Calculated properties

Calculations on SnCSi6 (P-42m) with DFT-PBE yield a heat of formation of 0.3 eV per atom.